Simulation summary

r2SCAN predicts that PdPt₆Zn₅ [Immm] has a DOS(E_F) of 0.33 per eV per atom.
r2SCAN gives Y₃Fe₈Ni [R-3m] a DOS(E_F) of 0.54 per eV per atom.
r2SCAN gives SrAlIrO₆ [P312] a DOS(E_F) of 0.27 per eV per atom.
r2SCAN predicts that CaCo6Ge6 [Immm] has a DOS(E_F) of 0.42 per eV per atom.
r2SCAN gives CaIr₂GaAs [P4/nmm] a DOS(E_F) of 0.36 per eV per atom.
r2SCAN predicts that Sc₄PtAg₂In [R-3m] has a DOS(E_F) of 0.73 per eV per atom.
r2SCAN predicts that Ba3Au4Al4 [I-43m] has a DOS(E_F) of 1.09 per eV per atom.
r2SCAN gives V₃RhC [C2/m] a DOS(E_F) of 0.83 per eV per atom.
r2SCAN gives Ca₄Ni₂RuC₅ [C2/m] a DOS(E_F) of 0.39 per eV per atom.
r2SCAN gives La₃RuCu [P-1] a DOS(E_F) of 0.69 per eV per atom.
r2SCAN predicts that Sc3Ni2Zn [P4/mmm] has a DOS(E_F) of 0.61 per eV per atom.
r2SCAN gives Zr₁₀Ir₃Pt₃ [P-62m] a DOS(E_F) of 0.94 per eV per atom.